DFT results

rhombohedral CdRuPBi (space group R3m, #160) by PET-OMAD-S (machine-learned potential) -> V/N 21.1 Å^3/atom
orthorhombic Ge3SSe2 (space group Immm, #71) by PBEsol -> polycrystalline shear modulus in the Voigt-Reuss-Hill approximation 50.29 GPa, VRH-averaged elastic modulus E 121.0 GPa, polycrystalline Poisson's ratio ν (Hill average) 0.203, polycrystalline longitudinal sound velocity 4.970 km s⁻¹, aggregate shear-wave velocity VS 3.034 km s⁻¹, Debye temperature from elastic constants 363.5 K